DFT results

MgCd2Se3 (space group P3m1) was studied in revM11, where its calculated bandgap energy equals 6.3 eV.